First-principles data

* amorphous InGaO_x (In/Ga = 1/1), O atom (bonded to 2 In and 1 Ga; 3.08 Å from the defect) at interstitial H (charge +1; as a hydroxyl; nearest metals Ga at 2.4 Å, In at 2.6 Å, In at 2.6 Å, In at 2.7 Å and In at 2.9 Å): HSE06 on r2SCAN geometries (remark: such values missed their lab check; a learned potential made the glass) ¹⁷O quadrupole coupling C_Q (eQV_zz/h) 6.29 MHz
* Al4Sb3As (P-43m), Ag on Al's site, an ordered alloy: HSE06 hybrid DFT PL band width W(300 K) for electron capture by the -1 state 0.21 eV
* gaseous Mo(NtBu), name: (tert-butylimido)molybdenum: binary-encounter-Bethe (BEB) theory on G0W0 levels//ωB97X-D3(BJ) (remark: not checked against measurements; a ground state's spin is unsure) electron-impact ionization rate constant (Maxwellian EEDF, Te = 2 eV) 2.8e-15 m³/s, electron-impact ionization rate constant (Maxwellian EEDF, Te = 3 eV) 1.2e-14 m³/s, electron-impact ionization rate constant (Maxwellian EEDF, Te = 5 eV) 4.8e-14 m³/s, electron-impact ionization rate constant (Maxwellian EEDF, Te = 10 eV) 1.9e-13 m³/s
* unfunctionalized AlN(10-10), ordered monolayer of C6H6O (R-OH → RO* + H*, R = phenyl, H* on a surface anion): rev-vdW-DF2 (remark: not checked against measurements; a small difference, which magnifies errors) ΔE_rxn per additional molecule for a coverage change from 2.59 to 3.24 nm⁻² (exothermic if negative) -3.9 eV, ΔE_rxn per additional molecule for a coverage change from 3.24 to 4.32 nm⁻² (exothermic if negative) -2.3 eV